First-principles data

| crystal | functional | remark | defect formation energy at the boundary minus that of the same defect in bulk RuAl [eV] |
|---|---|---|---|
| diffusion of interstitial Al along the Σ3(112)[1-10] symmetric tilt grain boundary of RuAl with the CsCl structure | RPBE | not checked against measurements; the defect's lowest form includes an antisite, and might come apart | -1.11 |